Computed values

| Compound | Symmetry | Method | Calculated energy gap [eV] |
|---|---|---|---|
| Ta₂WSi₂ | No. 127 | HISS | 0.0 |
| Ga₂SiS | No. 122 | BEEF-vdW | 1.3 |